At the HISS level, orthorhombic BiAsS3 (001) [Pnma, no. 62] (19.5 Å slab) shows a CBM depth below vacuum of 4.4 eV.
According to DFT-PBEsol, a neutral Te vacancy (V_Te) (site 4 of 5) in orthorhombic Mg2Cd4SeTe5 [Pmm2, no. 25] (supercell size: 24 atoms, reference: pure elements) has a defect formation energy of 2.6 eV.
According to DFT-PBEsol, Ti substituting for Mg in zinc-blende MgSe [F-43m] (1 in 27) has a M_tot per cell of 1.935 μ_B and a maximum spin magnetic moment on a single atom of 1.436 μ_B.
According to DFT-PBEsol, trigonal Ti5V7 (10-10) [P-3m1, no. 164] (12.9 Å slab) has a N(E) within ~0.2 eV of EF of 1.628 states/eV per atom.
At the DFT-PBEsol level, monoclinic Ti6C3O2 (110) [C2/m, no. 12] (13.0 Å slab) shows a surface energy per unit area of 2.9 J m-2.
According to PET-MAD-S 1.6 (machine-learned potential), monoclinic Ag2In2TeS3 [C2, no. 5] has a Hill-averaged shear modulus GH of 12.43 GPa, a Young's modulus (Voigt–Reuss–Hill average) of 34.35 GPa, a highest zone-center phonon frequency of the computed cell of 301.5 cm-1, a ΔE_mix vs. I-42d AgInTe2 and I-42d AgInS2 of 16.50 meV/atom, a Poisson's ratio from the Hill-averaged bulk and shear moduli of 0.382 and a longitudinal wave speed cL in a polycrystal of 3.531 km s⁻¹.
According to r2SCAN+rVV10, a P-on-Te substitution (P_Te) (site 2 of 7) in trigonal HfPd3Te7Se [P3m1, no. 156] (substituted fraction x = 1/21) has a N(E) within ~0.4 eV of EF of 0.413 states/eV per atom.
At the DFT-r2SCAN level, Bi substituting for Sn in CrSnO2 [P63/mmc] (1 in 8) shows a lattice parameter a of 3.071 Å, a lattice constant c of 13.13 Å, an average of the 2 shortest interatomic distances from the doping site of 2.340 Å and a relative change in volume per atom of 1.168 %.
According to DFT-PBEsol, monoclinic La2Rh2In3 [C2/m, no. 12] has a N(E) within ~0.4 eV of EF of 0.639 states/eV per atom.
According to DFT (LDA), the (001) surface of NiCu2Sn4 [C2/m] (15.4 Å film) (remark: doubtful: it includes the strain energy of another functional's geometry) has a surface energy per unit area of 0.9 J m-2.
At the DFT-HSE06 level, Ga substituting for Sn (site 1 of 2) in CaRu4Sn6 [I-42m] (1 in 18) shows a substitutional energy of 0.6 eV.
According to DFT-PBEsol, Ge substituting for Al (site 4 of 4) in Pt2AgCuAl4 [Pmm2] (1 in 16) has a N(E) within ~0.4 eV of EF of 0.293 states/eV per atom.
At the BEEF-vdW level, a two-dimensional (2D) nanosheet of monoclinic Ta2NbMo2S10 [Cm, no. 8] (2-layer stack) shows a calculated energy gap of 0.0 eV.
At the SOGGA level, Zr substituting for Hf in 1T-HfTe2 [P-3m1] (1 in 9) (remark: doubtful: it includes the strain energy of another functional's geometry) shows a substitutional energy of -0.2 eV.
At the DFT-PBEsol level, the (001) surface of Ca2CdSb2 [Pnma] (8.7 Å film) shows a VBM depth below vacuum of 3.2 eV.
At the DFT-r2SCAN level, orthorhombic Sc3As2 (010) [Pnma, no. 62] (7.7 Å slab) shows a vacuum work function of 3.5 eV.